Computed values

Hf2SnSe4Te2 (space group C2/m, no. 12) | optB88-vdW (remark: doubtful: the cell and its end members may not have kept one structure) | enthalpy of mixing ΔH_mix from the C2/m end members Hf3Se4Te2 and Sn3Se4Te2: 58.48 meV per atom
HfSn2Se4Te2 (space group C2/m) | HSE06+D3(BJ) (remark: doubtful: it includes the strain energy of another functional's geometry) | enthalpy of mixing ΔH_mix from the C2/m end members Hf3Se4Te2 and Sn3Se4Te2: -0.281 meV per atom